Sr2ScNbO6 [Fm-3m] by GGA-PBEsol => static k value 235.3
RaAlO6I [P312] by LDA => static k value 9.0